{"formula": "Al3CuTi", "sg": "P3m1, trigonal", "xc": "DFT (PBE)", "theoretical band gap [eV]": 0.0}